Calculated properties

crystal & space group & system & functional & ²⁵Mg NQCC [MHz] & spin-up minus spin-down electron count in the atom's Voronoi cell [electrons] \\
\hline
beta-Ga$_2$O$_3$ & C2/m & Mg–Be defect pair ($\mathrm{Mg_{Ga}}$–$\mathrm{Be_{Ga}}$), charge -1, spin 1/2, on the Ga site with 4 O at a mean 1.84 Å and the Ga site with 6 O at a mean 2.00 Å, about C1 symmetry, nucleus: Mg with 6 O at 2.00 to 2.17 Å, part of the defect, 2.17 Å from the atom with the most spin & r²SCAN on HSE06 geometries & -5.38 & -0.004 \\